Computed values

transition-state theory on HSE06-D3(BJ)//r²SCAN+rVV10 gives the reaction O-[C3H9Si]* + MoCl5 → O-MoCl4* + [C3H9Si]Cl at a full inhibitor layer of (dimethylamino)trimethylsilane (bound by SiMe3(NMe2) + H* → SiC3H9* + C2H7N; 3.9 per nm²) on non-crystalline Ta2O5 with 4.7 surface OH groups per square nanometer (supercell area 1.27 nm², p_gas = 10 Pa) (remark: not checked against measurements; a higher saddle may lie on the way; an unconfirmed saddle; one patch of a glass that a learned potential made; other bonds change too; the slab has a lower form; with estimated vibrations) a log10 of the net rate per site in s⁻¹, ignoring competing reactions (550 °C) of -13.8.
transition-state theory on ωB97M-V//r²SCAN+rVV10 gives the reaction O-H* + Hf(NMe2)4 → O-Hf(NMe2)3* + HNMe2 (Hf(NMe2)4 = tetrakis(dimethylamido)hafnium) at a full inhibitor layer of aniline (bound by aniline → C6H6N* + H*; 1.4 per nm²) on dehydrated a-SiO2 (1.4 free OH nm⁻², strained and exposed Si) (supercell area 1.45 nm², p_gas = 10 Pa) (remark: not checked against measurements; from a constrained structure, not a true saddle; one patch of a glass that a learned potential made; the slab has a lower form; with estimated vibrations) a log10 of the net rate per site in s⁻¹, ignoring competing reactions (150 °C) of 1.5, a log10 of the net rate per site in s⁻¹, ignoring competing reactions (250 °C) of 3.5 and a log10 of the net rate per site in s⁻¹, ignoring competing reactions (350 °C) of 3.0.